DFT results

At the GFN1-xTB (tight binding) level, orthorhombic ordered In0.6Al0.4P [#44] shows a shear sound speed (polycrystalline) of 2.807 km s⁻¹ and a θD^el of 323.4 K.
According to rSCAN, Ba6N2BiAs [Fm-3m] (remark: doubtful: it includes the strain energy of another functional's geometry) has an energy relative to the composition-weighted average of Ba3NBi and Ba3NAs in their Pm-3m forms of 6.174 meV atom⁻¹.
According to PBE, tetragonal ordered Pt2Si0.75Ge0.25 [#123] has a cell volume per atom of 16.1 Å³/atom.
According to PBEsol, neutral Sn_Se (next to 1 Ge and 2 Sn) in a sheet of Sn2GeSe6 (simulation box of 27 atoms) has a thickness between the outermost atoms of 3.788 Å, an average outward relaxation of the first-neighbor shell around the defect of 0.256 Å and a max. displacement of host atoms of 0.582 Å.
At the LDA level, the (110) surface of Heusler MnNi2Sb [Fm-3m] (4.2 Å film) shows a work function φ of 4.73 eV.
At the GFN1-xTB (tight binding) level, a neutral As vacancy (site 1 of 3) in B2NAs [Pm] (24-atom cell) (remark: doubtful: this method may have relaxed the cell to another structure than the given one) shows a DOS near EF (about ±0.4 eV) of 0.200 states/eV per atom.
According to rVV10, monoclinic Hg3Sb2S2Cl8 [#12] (remark: doubtful) has a hole conductivity effective mass (directional harmonic mean) of 1.777 m_e.
According to LDA, neutral Ti_Si (site 2 of 3) in monoclinic ordered TiSi0.75Ge0.25 [#10] (simulation box of 32 atoms) has a DOS near EF (about ±0.4 eV) of 0.686 states/eV per atom.
According to PBEsol, the ilmenite-type calcium stannate(0001) surface (15.2 Å thick layer) has an avg. NN distance rNN of 2.103 Å, a vertical distance between the film's topmost and bottommost nuclei of 13.70 Å and a minimum nearest-neighbour distance of 2.048 Å.
At the SevenNet-0 (machine-learned potential) level, rhombohedral ScInLa2O6 [#146] shows a C44 of 52.41 GPa and a highest Γ-point phonon frequency of the simulation cell of 604.8 cm⁻¹.
According to PBEsol, In substituting for Mo (site 2 of 2) in δ-MoN [P63mc] (1 in 16) has a substitutional energy of 4.18 eV.
According to PBEsol, orthorhombic GaLuB4 [#65] has a cell volume per atom of 9.9 Å³/atom.